Q: What does PBEsol give for Na2AgCuI4 in P-42m (remark: doubtful: the cell and its end members may not have kept one structure)?
A: The energy of mixing from Na3CuI4 and Ag3CuI4 in the P-43m structure is 5.005 meV/atom.